Calculated properties

[transition-state theory on PBE0-D3(BJ)] gas-phase reaction HfEt(OMe)3 → HfH(OMe)3 + C2H4 (remark: not checked against measurements): log10 of the high-pressure rate constant in s⁻¹ (300 °C) = -1.3, log10 of the high-pressure rate constant in s⁻¹ (400 °C) = 0.8